First-principles data

According to PBE, delta′-Ti2N has a lattice constant a of 4.149 Å and a lattice constant c of 8.870 Å. In the lab, it shows a = 4.226, c = 8.452 Å (tetragonal ordered, annealed at 800 K).

According to PBE, Sb substituting for Sn in Ba2TiSnO6 in Fm-3m (1 in 4) has a lattice constant a of 8.220 Å, a mean distance from the doped site to its 6 nearest neighbours of 2.128 Å and a change in volume per atom of 0.842 %.